Computed values

## MgScCu₂ (space group Fm3̄m, No. 225)
GGA-PBEsol results
single-crystal elastic constant C44: 56.63 GPa
Poisson's ratio (Hill): 0.300
speed of sound (longitudinal, polycrystalline): 5.256 km s⁻¹
S-wave velocity of the polycrystalline material: 2.809 km s⁻¹
elastic-constant Debye temperature TD: 373.3 K

## CuAl8 (space group I4/mmm)
EAM (force field) results
single-crystal elastic constant C44: 57.60 GPa
Poisson's ratio (Hill): 0.341
speed of sound (longitudinal, polycrystalline): 6.708 km s⁻¹
S-wave velocity of the polycrystalline material: 3.295 km s⁻¹
elastic-constant Debye temperature TD: 447.6 K

## AlSCl (space group P3m1, No. 156)
r²SCAN+D3(BJ) results
single-crystal elastic constant C44: 5.71 GPa
Poisson's ratio (Hill): 0.267

## MgHfIr₂ (space group P4/mmm, No. 123)
GGA-PBEsol results
single-crystal elastic constant C44: 99.98 GPa
Poisson's ratio (Hill): 0.277
speed of sound (longitudinal, polycrystalline): 4.527 km s⁻¹
S-wave velocity of the polycrystalline material: 2.516 km s⁻¹
elastic-constant Debye temperature TD: 331.8 K

## Au₃AgCu₂ (space group P4/mmm, No. 123)
EAM (force field) results
single-crystal elastic constant C44: 57.10 GPa
Poisson's ratio (Hill): 0.373
speed of sound (longitudinal, polycrystalline): 3.459 km s⁻¹
S-wave velocity of the polycrystalline material: 1.556 km s⁻¹
elastic-constant Debye temperature TD: 210.8 K

## Ba2Sr4Bi3O2 (space group I4/mmm)
MACE-MPA-0 (machine-learned potential) results
single-crystal elastic constant C44: 16.27 GPa
Poisson's ratio (Hill): 0.223
speed of sound (longitudinal, polycrystalline): 3.091 km s⁻¹
S-wave velocity of the polycrystalline material: 1.845 km s⁻¹
elastic-constant Debye temperature TD: 188.4 K

## NaPoSe₂ (space group I4₁/amd, No. 141)
PET-MAD-S 1.6 (machine-learned potential) results
single-crystal elastic constant C44: 12.30 GPa
Poisson's ratio (Hill): 0.285
speed of sound (longitudinal, polycrystalline): 3.384 km s⁻¹
S-wave velocity of the polycrystalline material: 1.854 km s⁻¹
elastic-constant Debye temperature TD: 205.1 K

## Ga2Al5Sb7 (space group R3m)
PET-OMat-S (machine-learned potential) results
single-crystal elastic constant C44: 25.13 GPa
Poisson's ratio (Hill): 0.254
estimated Vickers hardness (empirical correlation): 4.259 GPa